Calculated properties

Compound & Symmetry & Theory & Remark & Result \\
\hline
Fe4As3PTe4 & P1 & HSE & - & mean distance from As to its 3 nearest neighbours 2.319 Å \\
Ca2Au2AsP & C2/m & GGA-PBEsol & - & mean distance from As to its 3 nearest neighbours 2.550 Å; mean distance from P to its 3 nearest neighbours 2.428 Å \\
Li₄Ba₂Ca₂Sb₃As & Cm & HSE & - & mean distance from As to its 3 nearest neighbours 2.716 Å; mean distance from Sb to its 3 nearest neighbours 2.792 Å \\
AsP3Te6 & Cm & r²SCAN+D3(BJ) & - & mean distance from As to its 3 nearest neighbours 2.670 Å; mean distance from P to its 3 nearest neighbours 2.655 Å \\
BaCaAg2AsP & C2/m & r²SCAN & - & mean distance from As to its 3 nearest neighbours 2.638 Å; mean distance from P to its 3 nearest neighbours 2.545 Å \\
Cs₂AsNO₆ & Pmm2 & r²SCAN & doubtful: two programs disagree under PBEsol & mean distance from As to its 3 nearest neighbours 1.634 Å \\